First-principles data

compound  space group  system  theory  result
MnFeGe2  P21  +1.6% uniaxial strain along [100], other dimensions held  DFT (PBE)  average nearest-neighbour interatomic distance 2.398 Å; minimum first-shell distance around Mn 2.424 Å; longest Mn–neighbour distance in the first coordination sphere 2.931 Å
TaMoS2Se2  P-6m2, hexagonal  biaxial ε∥ = -1.2%, (0001) plane  PBE+D3(BJ)  cell parameter a 3.250 Å; c-axis lattice parameter 12.35 Å; calculated density 7.332 g/cm³; average nearest-neighbour interatomic distance 2.488 Å; minimum first-shell distance around Mo 2.520 Å; longest Mo–neighbour distance in the first coordination sphere 2.520 Å